With LDA, we obtain for ordered Sr₀.₅Ca₀.₅SnO₃ (space group P4/mmm, no. 123) (remark: doubtful) a reciprocal of the direction-averaged inverse hole effective mass of 1.025 m0.